Calculated properties

Calculations on an unsupported (011) nanosheet comprising 8 cationic layers of orthorhombic Pca21-HfO₂ (polar axis [001], HCl-covered surfaces (1 HCl/37 Å² each)) with r2SCAN+rVV10 (remark: not checked against measurements; it may have no barrier to the lower form; only metastable) yield an average cation–OH bond length for 2-fold coordinated OH on the negative polar surface of 2.17 Å and a mean atoms-in-molecules (AIM) charge of OH shared by 2 cations on the negatively poled face of -0.69 e.
With r2SCAN+rVV10, we obtain for a vacuum-separated Hf₀.₅Zr₀.₅O₂ (111) slab containing 5 cation planes and constructed from the nonpolar orthorhombic structure (space group Pbcn) (cations ordered in alternating Hf and Zr planes, 2 H₂O added to each face of the 48 Å² surface cell, Miller indices for a 4.9 × 5.7 × 5.2 Å cell) (remark: not checked against measurements; sensitive to the arrangement of H) an average cation–OH bond length for OH coordinated to 2 cations on the higher-vacuum-level face of 2.14 Å, a mean Bader charge on OH coordinated to 2 cations on the higher-vacuum-level side of -0.68 e, a mean bond distance of H₂O attached to 1 cation on the side with the higher vacuum level of 2.25 Å and a mean Bader charge on H₂O coordinated to 1 cation on the higher-vacuum-level side of 0.00 e.
With r2SCAN+rVV10, we obtain for an unsupported ultrathin film of rutile-phase TiO₂ (P42/mnm) consisting of 6 cation planes parallel to (101) (7 adsorbed H₂O per face in a 2×1 cell (50 Å²)) (remark: not checked against measurements; some molecules are loosely bound and turn easily; sensitive to the arrangement of H) an average bond length of 2-fold cation-coordinated OH at the termination with the lower vacuum level of 2.00 Å, a ⟨q_Bader⟩ for OH coordinated by 2 cations on the lower-E_vac surface of -0.61 e, a mean Bader charge of H2O bound to no cations (at the face with the lower vacuum level) of 0.01 e, a mean bond distance of H₂O attached to 1 cation on the side with the lower vacuum level of 2.14 Å and a mean q_Bader of H₂O bound to 1 cation (face with lower E_vac) of 0.02 e.